intermediate in the aqueous cleavage of the Si-H bond of SiH(SiH3)F-H (a cluster model of silicon) by F⁻, 3 further explicit waters, etchant at 1 mol/L, associative path; at this point: adduct by ωB97M-V/SMD//B3LYP-D4 → Si-H Wiberg bond order (bond to the leaving group) 0.90, intrinsic atomic orbital charge on the central Si 0.95 e, intrinsic atomic orbital charge on the leaving H -0.20 e
bare Ni(111), Cl atom (bonded to 3 Ni of the surface) of the adsorbed product of the step MoCl5 → MoCl4* + Cl*, coverage 1.20 per nm² by PBEsol ΔSCF on r²SCAN+rVV10 geometries (remark: not checked against measurements; the product may have lower forms) → core-level Cl 2p3/2 binding-energy shift (relative to Cl bonded to H in gaseous HCl, after adding the adsorbate-free surface's work function) -3.55 eV
vacancy-compensated Ho-doped Pca2₁ ZrO2, Ho on 12.5% of cation sites and vacancies on 3.12% of O sites, stress-free, one quasi-random Zr28Ho4O62 cell by HSE06 (remark: a more distorted form of the stress-free polar phase is lower) → mean static permittivity (at fixed strain) 25.0, static permittivity along the long axis a (at fixed strain) 20.4, static permittivity along b (at fixed strain) 25.2, static permittivity along the polar axis c (at fixed strain) 29.3
In on Hf's site near the interface of amorphous HfO2 on amorphous InGaZn4O7, 0.6 Å into the amorphous HfO2 from interface 2, at a site bonded to 7 O by HSE06 (remark: one site in one model) → net spin moment (charge state -1) 0.00 μB, length of the In atom's shortest bond, to O (charge state -1) 2.069 Å, intrinsic atomic orbital (IAO) charge of the In atom (charge state -1) 1.11 e
amorphous Ga2O3, Ga atom (bonded to 5 O at 1.87 to 2.05 Å) (the higher in coupling of 2 such), defect-free, quenched sample 8 by LAK on r²SCAN geometries (remark: such values missed their lab check; a learned potential made the glass; the sign means little, as η is near 1) → quadrupole coupling C_Q of ⁷¹Ga -12.3 MHz
hydroxylated m-HfO2(-111) with 2.3 terminal and 2.3 bridging OH groups per nm², band of the bend of OH bonded to two Hf (the 5th highest in wavenumber of 6 such; one mode per cell) at the reacting site after the step O-H* + TaCl5 → O-TaCl4* + HCl, 1.3 nm² cell by rev-vdW-DF2 (remark: such values missed their lab check in r2SCAN+rVV10; the product may have lower forms; less sure, as it couples to atoms that were held) → harmonic wavenumber 791 cm-1
t-phase ZrO2 (P42/nmc) with 6.25% Ca (cation-site basis) and 3.12% compensating O vacancies (O-site basis), clamped to the polar phase's (111) plane at 0% biaxial strain, in its own lowest orientation, one quasi-random Zr30Ca2O62 cell by r²SCAN+rVV10 (remark: this method missed its lab check; the polar phase is strongly distorted) → energy relative to the polar Pca21 film -17.1 meV per formula unit
bixbyite In2O3 (Ia-3), Al on In's site next to Zr on In's site, charge +1, on the In site with 6 O at 2.18 Å and the In site with 6 O at 2.13 to 2.23 Å by r2SCAN → Bader charge of O (one atom 3.0 Å from the defect's centre, the lower in value of 2 sorts there) -1.38 e, Bader charge of O (one atom 3.0 Å from the defect's centre, the higher in value of 2 sorts there) -1.32 e, Bader charge of O (one atom 3.6 Å from the defect's centre) -1.28 e, Bader charge of O (mean over 2 atoms 3.7 Å from the defect's centre) -1.29 e, Bader charge of In (one atom 3.8 Å from the defect's centre) 1.92 e, Bader charge of O (one atom 3.8 Å from the defect's centre) -1.38 e